DFT results

We ran HSE03 on CuAu-I Al₀.₅In₀.₅As (remark: doubtful: it includes the strain energy of another functional's geometry) and found that its energy relative to the composition-weighted average of InAs and AlAs in their F4̄3m forms is 13.53 meV atom⁻¹.